Simulation summary

When C10H14BrN3O2 (Cc) is calculated with r²SCAN+rVV10, the calculated bandgap energy is 2.85 eV. We ran HSE06 on rhombohedral tantalum vanadium telluride TaV3Te8 (R-3m) and found that its calculated bandgap energy is 0.00 eV. When Rb3HTe2O8 (C2/m) is calculated with HSE06, the calculated bandgap energy is 4.56 eV. We ran HSE06 on monoclinic Hg3PI3 (Pm) and found that its calculated bandgap energy is 1.62 eV.